Calculations on the band of the antisymmetric C-H stretch of CH3 bonded to Si (6 modes per cell) at the reacting site after the step O-H* + SiMe3(NMe2) → O-SiMe3* + HNMe2 on AlN(10-10), with one OH on each top Al and one H on each top N (0.9 nm² cell) with DFT (PBEsol) (remark: not checked against measurements; the product may have lower forms; rough, from few k-points) yield an infrared intensity (per cell, summed over both in-plane directions) of 30 km/mol. Calculations on Sc in place of one Ir atom 4.6 Å below the stepped Ir(211) surface with RPBE on rescaled rev-vdW-DF2 geometries (remark: the same calculation in rev-vdW-DF2 missed its lab check on pure metals) yield a substitution energy (Sc taken from solid Sc, Ir returned to solid Ir) of -1.78 eV. Calculations on the Ca_Hf–Hᵢ complex in monoclinic HfO₂ (charge -1, atom: Ca with 1 H at 2.17 Å and 7 O at 2.24 to 2.37 Å, part of the defect) with HSE06 ΔSCF on r²SCAN geometries (remark: such values missed their lab check, which had only other elements) yield a core-level Ca 2p binding-energy shift (relative to Ca on Hf's site at charge -2) of 0.44 eV. With r²SCAN on r²SCAN+rVV10 geometries, we obtain for a C atom (in C5MoO5; bonded to O and Mo; one of 2 alike) of reacted Mo(CO)6 (split into C5MoO5 (on Ni) and CO (on Ni)) on bare Ni(111) (coverage 1.20 per nm²) (remark: other products may be lower) a Bader charge of C (ground state) of 0.95 e, a Bader charge of C (with the core hole, counting its charge) of 0.29 e, a local spin moment of C (ground state) of 0.00 μB, a local spin moment of C (with the core hole) of -0.14 μB and an adsorbate's gain of Bader electrons with the core hole (which overstates the charge transfer) of 0.93. With binary-encounter-Bethe (BEB) theory on G0W0 levels//ωB97X-D3(BJ), we obtain for gaseous Se(iPr) (name: isopropylselenium) (remark: not checked against measurements) a total electron-impact ionization cross section at 10 eV of 0.334 Å², a total electron-impact ionization cross section at 12 eV of 1.11 Å², a total electron-impact ionization cross section at 15 eV of 2.69 Å², a total electron-impact ionization cross section at 20 eV of 5.77 Å², a total electron-impact ionization cross section at 30 eV of 10.0 Å² and a total electron-impact ionization cross section at 50 eV of 13.0 Å². With LAK on r²SCAN geometries, we obtain for an In atom (bonded to 6 O at 2.05 to 2.57 Å) in amorphous In-Ga-Zn oxide (In:Ga:Zn = 4:1:1) (defect-free, quenched sample 5) (remark: such values missed their lab check, which had only other elements; a learned potential made the glass; the sign means little, as η is near 1) a quadrupole coupling C_Q of ¹¹⁵In of -220 MHz. With r²SCAN+rVV10, we obtain for the band of the S-C stretch of CH2 bonded to C and S (one mode per cell) at the reacting site after the step EtSH → SEt* + H* (EtSH dissociates at a bond to H) on bare Cu(111) surface (0.9 nm² cell) (remark: such values missed their lab check in r2SCAN+rVV10; the product may have lower forms) a harmonic wavenumber of 605 cm-1 and a harmonic wavenumber with D in place of H of 568 cm-1. Calculations on the etch step (*NH)SiF2(CH3) + HF(g) + NH3(g) → *NH2 + NH3(g) + SiF3(CH3)(g) (HF breaking the last Si-N back bond, with NH3 as the proton's relay) on (101) surface of α-cristobalite SiO₂ with a single-silanol density of 4.9 nm⁻² (1.63 nm² cell) with HSE06-D3(BJ)//r²SCAN+rVV10 yield a theoretical gap of the thin slab with its surface states (before the step) of 6.91 eV, a highest occupied level of the slab (before the step, relative to vacuum) of -8.01 eV, a lowest unoccupied level of the slab (before the step, relative to vacuum) of -1.10 eV, a theoretical gap of the thin slab with its surface states (after the step, with any gaseous product gone) of 6.15 eV, a highest occupied level of the slab (after the step, with any gaseous product gone, relative to vacuum) of -7.45 eV and a lowest unoccupied level of the slab (after the step, with any gaseous product gone, relative to vacuum) of -1.29 eV. Calculations on the In_Ga–Mg_Ga complex in β-Ga₂O₃ [C2/m] (charge +1, spin 1, on the Ga site with 6 O at a mean 2.00 Å and the Ga site with 6 O at a mean 2.00 Å, about C1 symmetry, nucleus: Ga with 6 O at 1.93 to 2.10 Å, 4.93 Å from the atom with the most spin) with HSE06 hybrid DFT yield a quadrupole coupling eQVzz/h of ⁶⁹Ga of 19.9 MHz, a field-gradient asymmetry η of 0.13, a net spin on the atom (in its Voronoi cell) of -0.006 electrons, a net s spin on the atom (in its PAW sphere) of -0.003 electrons and a net p spin on the atom (in its PAW sphere) of -0.005 electrons. With DFT (PBEsol), we obtain for Co [Fm3̄m] (in tension along [100], other stresses relaxed) (remark: past the first instability in PBEsol) a true tensile stress (at 15% tensile strain) of 28.9 GPa, a true tensile stress (at 17.5% tensile strain) of 32.4 GPa, a true tensile stress (at 20% tensile strain) of 35.2 GPa, a true tensile stress (at 22.5% tensile strain) of 37.7 GPa, a true tensile stress (at 25% tensile strain) of 39.2 GPa and a true tensile stress (at 27.5% tensile strain) of 39.7 GPa. With BEEF-vdW on rev-vdW-DF2 geometries, we obtain for an ordered monolayer of the phosphonic acid C18H39O3P (R-PO(OH)2 → RPO3H* + H*, R = octadecyl, H* on a surface anion) on bare tetragonal SrTiO3(001), SrO-ended (2.2 molecules per nm², 2 per cell) (remark: not checked against measurements; protons moved, so the layer isn't quite the equation's product; includes a rearrangement of the surface) a reaction energy per molecule (from the uncoated surface and the gas, negative if favourable) of -4.35 eV. Calculations on rutile GeO2 (P42/mnm) with Sn on 4.17% of the Ge sites (1.5×10²¹ cm⁻³) (periodic array of neutral dopants, at the undoped r2SCAN lattice, no spin-orbit coupling) with HSE06 on r²SCAN geometries (remark: this method missed its lab check) yield a theoretical change in the band gap on doping (between the host-like band edges) of 0.097 eV. With RPBE//rev-vdW-DF2, we obtain for the elementary step SiF(ads) + H(ads) → HF(ads) + Si(ads) on Pt(111) an activation barrier from the separately adsorbed reactants of 2.13 eV. Calculations on a missing Si atom near the SiO₂/4H-SiC(11̄00) interface (3.7 Å into the 4H-SiC from interface 1, at a site bonded to 4 C) with HSE06 hybrid DFT (remark: one site in one model; the defect moves or rebonds away from this site; this method missed its lab check) yield a transition level above valence band of 4H-SiC (+2/+1) of 1.19 eV, a transition level below conduction band of 4H-SiC (+2/+1) of 1.94 eV, a transition level above valence band of amorphous SiO2 (+2/+1) of 3.35 eV, a transition level below conduction band of amorphous SiO2 (+2/+1) of 4.12 eV, a transition level above valence band of 4H-SiC (+1/0) of 1.97 eV and a transition level below conduction band of 4H-SiC (+1/0) of 1.16 eV. With r²SCAN+rVV10, we obtain for the reaction Si-C + CH3OH → Si-OCH3 + H-C of one molecule with one Si-C bond in hydrogenated amorphous silicon carbide (SiC:H) with 42% H (modelled as Si40C44H60) (at one 1.86 Å bond picked as typical, with the attacked Si bonded to 1 H and 3 C, and the leaving C to 4 Si at angles of 95°, 104° and 109° to the bond, at the transition state) (remark: the glass is a bond-switching model) an imaginary wavenumber with the rest of the glass held still of 986 cm-1, a distance from the attacked Si to the leaving C of 2.38 Å, a distance from the attacked Si to the molecule's O of 1.78 Å, a distance from the molecule's O to the transferred H of 1.11 Å and a distance from the leaving C to the transferred H of 1.52 Å. Calculations on an O atom (neighbours Ga at 1.83 Å (which has 4 O), Ga at 1.85 Å (4 O), In at 2.27 Å (6 O); H at 2.21 Å; 2.22 Å from the defect) at interstitial H (charge -1; as H on metal; nearest metals Ga at 1.5 Å, Ga at 2.5 Å, Ga at 2.7 Å, In at 2.9 Å and In at 3.2 Å) in a-In–Ga–Zn–O with cation ratio In:Ga:Zn = 2:3:1 with HSE06 ΔSCF on r²SCAN geometries (remark: not checked against measurements; a learned potential made the glass; usually not the lowest form at this charge; without the cell's charged background, about 0.2 eV higher per unit of positive charge) yield a core-level O 1s binding-energy shift (relative to its element's mean in the defect-free film) of -0.08 eV. Calculations on Al₃Ta [I4/mmm] (D022 structure, under a constant hydrostatic pressure of 8 GPa) with RPBE yield a lattice constant a of 3.811 Å and a lattice constant c of 8.444 Å. With HSE06 hybrid DFT, we obtain for the F_O defect in a-In-Ga-Zn-O with a cation ratio of In:Ga:Zn = 2:1:1 (at an O site originally bonded to Ga at 1.87 Å, In at 2.05 Å, In at 2.14 Å) (remark: a learned potential made the glass; not checked against measurements; one site in one model) a Fermi level, counted upwards from the conduction band minimum, at which the ion takes two electrons and parts into a neutral O vacancy and a distant ion (charge +1) of 0.55 eV. With transition-state theory with Eckart tunneling on CCSD(T)//ωB97X-D3(BJ), we obtain for the gas-phase protolysis SiF(OH)3 + H2O → Si(OH)4 + HF (remark: the same calculation in ωB97M-V missed its lab check on rates) a log10 of the rate constant in cm³ molecule⁻¹ s⁻¹ (100 °C, high-pressure limit) of -29.7, a log10 of the rate constant in cm³ molecule⁻¹ s⁻¹ (200 °C, high-pressure limit) of -26.5, a log10 of the rate constant in cm³ molecule⁻¹ s⁻¹ (300 °C, high-pressure limit) of -24.4 and a log10 of the rate constant in cm³ molecule⁻¹ s⁻¹ (400 °C, high-pressure limit) of -22.9. Calculations on the Al_Ga–Ca_Ga complex in wurtzite GaN (charge 0, spin 1/2, about C1 symmetry, nucleus: Ga with 4 N at 1.92 to 1.96 Å, 1.96 Å from the atom with the most spin) with r²SCAN on HSE06 geometries yield a quadrupole coupling eQVzz/h of ⁶⁹Ga of 17.9 MHz and a net spin on the atom (in its Voronoi cell) of -0.008 electrons. With DD-r²SCAN, we obtain for Te_O in bixbyite In₂O₃ [Ia3̄] (net spin 0 μB at charge +2 and 1 μB at charge +1) (remark: one charge is never the lowest (negative U); such values missed their lab check) a relaxation energy (charge +2, from the geometry of charge +1) of 1.33 eV, a Huang Rhys factor (charge +2, from the geometry of charge +1) of 40, an effective phonon energy (charge +2, along the +2/+1 configuration coordinate) of 30 meV and an effective phonon energy (charge +1, along the +2/+1 configuration coordinate) of 23 meV. With LAK on r²SCAN geometries, we obtain for InAlP₂ (P-4m2) with 1.56% Si substitution for P (3.4×10²⁰ cm⁻³) (ordered alloy, periodic array of neutral dopants, at the undoped r2SCAN lattice, no spin-orbit coupling) (remark: not checked against measurements) a shift of the valence band edge on doping (aligned at the host's cores) of 0.034 eV, a spectral weight kept by the valence band edge of 83 %, a share of the valence band edge on Si of 4.0 %, a spin splitting of the valence band edge (minority minus majority) of -0.058 eV, a shift of the conduction band edge on doping (aligned at the host's cores) of 0.008 eV and a spectral weight kept by the conduction band edge of 100 %. Calculations on Sb3/Rh(111) (lowest form found, unreacted with the surface) with r²SCAN+rVV10 (remark: this method missed its lab check; the program warned about an electronic state; the slab's magnetism may be an artefact) yield a binding energy per atom against isolated adatoms (positive if bound) of -0.02 eV, an energy to detach one atom as an isolated adatom of -0.04 eV and a binding energy per atom against free atoms (positive if bound) of 4.76 eV. With PBE0-D3(BJ)/SMD//B3LYP-D4, we obtain for the aqueous reaction Br2 + Ge(OH)2(GeH3)2 → GeH3Br + GeBr(OH)2(GeH3) (undissociated molecules at 1 mol/L in pure water, no explicit solvent) (remark: checked against only a few measurements) a Gibbs energy of reaction at 25 °C of -248.1 kJ/mol.